wurtzite magnesium telluride (P6_3mc) | PBE+D3(BJ) | calculated lowest direct band-gap energy E_dir 2.578 eV; vs experimental value: band gap = 3.49 eV (β, wurtzite, direct)
MnFe4Co3 (Cmm2), -1.5% biaxial strain parallel to (001) | MACE-MPA-0 (machine-learned potential) | strain energy Es 5.558 meV atom⁻¹ | average in-plane stress (tensile positive) -5.271 GPa
TaW (Cmmm), under uniaxial strain of -1.5% in the [100] direction | PET-OMAD-S (machine-learned potential) | cell volume per atom 16.5 Å³ per atom
α-CoI2 (P-3m1) | rVV10 (remark: not the ground state; without LO-TO splitting) | top zone-centre optical mode 137 cm^-1